Computed values

Crystal & Space group & Case & Method & Result & experiment \\
\hline
aluminum antimonide AlSb & - & (110) film, ca. 9 Å thick, outermost antimony exchanged for arsenic & RPBE & E_vac − E_VBM 4.80 eV & - \\
rutile TiO2 & P42/mnm & (001) surface, 7.4 Å film & HSE06 & computed lowest direct band-gap energy E_dir 3.148 eV & bulk TiO2 (rutile, P42/mnm): smallest direct gap = 3.2 eV \\
indium aluminum gallium nitride In₃Al₅GaN₉ & Cm, No. 8 & near pair & PW91 & computed largest Eg near the Fermi energy 0.562 eV; computed occupied-unoccupied gap 0.562 eV & - \\
W & - & (111) film, thickness: approx. 7 Å & revPBE & workfunction 4.14 eV & - \\